When the model's only O atom bonded to one Ge and one H in the amorphous GeO2 in a stack of Ge(111) with an overlayer of GeO2 is calculated with PBEsol on HSE06 geometries (remark: atoms' shifts narrowly missed their lab check; one small model of the interface), the initial-state O 1s BE shift vs. the mean BE inside a-GeO2 is -0.41 eV. We ran ωB97M-V//ωB97X-D3(BJ) on the gas-phase DEA reaction AsO2Br + e⁻ → AsO2 + Br⁻ (remark: not checked against measurements) and found that its thermodynamic energy threshold E_thr at 0 K is -1.25 eV. We ran optB88-vdW//r²SCAN+rVV10 on the reaction Hf(NEtMe)4 → C12H31HfN4* + H* (by C-H scission; Hf(NEtMe)4 = tetrakis(ethylmethylamido)hafnium) at a full inhibitor layer of acetylacetone (enol) (bound by Hacac → C5H7O2* + ½ H2; 2.7 per nm²), less one molecule per cell, on clean Cu(111) (1.48 nm² supercell) (remark: not checked against measurements; from a constrained structure, not a true saddle; the inhibitors move aside, over an unknown barrier) and found that its transition-state energy referenced to the reactants at infinite separation is -0.27 eV, its activation barrier from the adsorbed state is 1.17 eV and its TS energy on the inhibited surface relative to that on the uninhibited surface, each at its best site is 0.66 eV. When Cl on Se's site beside Cl on Se's site in the same plane in free-standing monolayer 2H-WSe2 is calculated with DFT-HSE06 (remark: not checked against measurements), the complex binding energy (neutral defects, isolated defects minus complex) is 0.34 eV. We ran ωB97M-V//ωB97X-D3(BJ) on the gas-phase dissociative ionization e⁻ + GeMeF2 → GeMeF + F⁺ + 2 e⁻ (remark: not checked against measurements) and found that its thermodynamic energy threshold E_thr at 0 K is 21.23 eV. When interstitial H near the interface of nitrided SiO2 on 4H-SiC(11-20) (5.5 Å into the amorphous SiO2 from interface 1, bonded to 1 O at charge +1, bonded to 1 Si at charge -1) is calculated with DFT-r2SCAN (remark: one site in one model; a metastable level in HSE06; its depth differs with its charge; the same calculation in HSE06 missed its lab check), the ε(+1/0) − E_VBM, 4H-SiC is 2.07 eV and the ε(0/-1) − E_VBM, 4H-SiC is 0.81 eV. We ran HSE06 ΔSCF on r²SCAN geometries on a Zn atom (neighbours O at 1.95, 1.99, 2.05 and 2.13 Å; H at 1.69 Å; nearest metal Ga at 2.89 Å; 1.69 Å from the defect) at interstitial H (charge -1; as H on metal; nearest metals Zn at 1.7 Å, In at 1.8 Å, Ga at 2.9 Å, Zn at 3.0 Å and In at 3.2 Å) in amorphous InGaZnO4 (a-InGaZnO4) (remark: not checked against measurements; a learned potential made the glass; usually not the lowest form at this charge; includes a lasting rearrangement of the glass; without the cell's charged background, about 0.2 eV higher per unit of positive charge) and found that its Zn 2p core-level shift (CLS) from the mean Zn binding energy in the pristine film is -0.49 eV. We ran r²SCAN+rVV10 on ClF3/Si(100)-p(2×2), clean surface with buckled dimers (coverage 0.85 per nm², reacted: split into Cl (on Si) and 3 × F (on Si), 3 Cl-F bonds opened) and found that its d_min(Cl_ads-Si_surf) is 2.07 Å and its d_min(F_ads-Si_surf) is 1.60 Å. When polar orthorhombic (Pca21) ZrO2 with Si on 6.25% of the cation sites ((111) film at -1% biaxial strain, one quasi-random Zr30Si2O64 cell, single domain, axis 1 the long one and 3 along the polarization as counted from fluorite) is calculated with r²SCAN+rVV10 (remark: not checked against measurements), the out-of-plane d33,f of a substrate-clamped film is -5.54 pm/V. We ran scalar-relativistic ωB97M-V on the Al–Hg pair (neutral atoms, isolated) (lowest potential curve found, separated-atom asymptote set to zero) (remark: not checked against measurements) and found that its pair interaction energy at an interatomic distance of 2 Å is 1.836 eV, its pair interaction energy at an interatomic distance of 2.2 Å is 0.550 eV, its pair interaction energy at an interatomic distance of 2.4 Å is 0.004 eV and its pair interaction energy at an interatomic distance of 2.6 Å is -0.197 eV. We ran LC-ωPBE on a Si DB backed by three N atoms near the interface of Si3N4 with the polar faces of Al0.25Ga0.75N (1.0 Å into the amorphous Si3N4 from interface 2, the N face, (000-1), of Al0.25Ga0.75N against Si3N4, total charge 0, reaction: Si• + H2 → Si-H + H) (remark: one path at one site in one model; the products have a lower arrangement; not checked against measurements) and found that its EFS − E(DB⁰) − E(H2, gas) is 0.54 eV. We ran CCSD(T)//ωB97X-D3(BJ) on gas-phase SnHI fragmenting into SnH and atomic iodine (remark: not checked against measurements) and found that its bond cleavage energy at 0 K is 2.62 eV. When B on Se's site in γ-InSe (R3m) (on the 3a site with 3 In neighbours at a mean 2.65 Å) is calculated with DFT-HSE06, the ZPL (e⁻ capture at q = 0) is 0.81 eV, the reorganisation energy λ for electron capture by a centre of charge 0 is 0.33 eV, the mean energy of the phonons coupled to electron capture by a center of charge 0 is 25 meV, the lower limit of the Huang-Rhys parameter for electron capture at q = 0 is 12.9, the classical electron capture barrier for charge state 0 is 0.18 eV and the emission maximum assuming radiative electron capture by a center of charge 0 is 0.49 eV. We ran ωB97M-V//ωB97X-D3(BJ) on the electron-induced heterolytic cleavage NHBr2 → NBr2⁺ + H⁻ in the gas phase (remark: not checked against measurements) and found that its thermodynamic energy threshold E_thr at 0 K is 12.36 eV. When a H interstitial defect (H_i) in wurtzite gallium nitride (#186) (direction-averaged, q = +1, n_def = 1e20 cm⁻³, carrier-phonon scattering not included) is calculated with r²SCAN + T-matrix and Boltzmann transport (remark: this method missed its lab check on dopants that give free carriers; the defect's scattering is probably a little low; rough, as an atom is too loosely held to be harmonic), the lattice thermal conductivity κL at 300 K with the defect modeled as a massless force-constant perturbation is 102 W/(m·K). When titanium-doped wurtzite Al0.67Sc0.33N (12.5% of the cation sites) with 4.17% compensating cation vacancies (cell and ions relaxed to zero stress, single Al24Sc16Ti6N48 SQS cell) is calculated with DFT-HSE06, the stiffened longitudinal acoustic velocity along c is 7.82 km/s.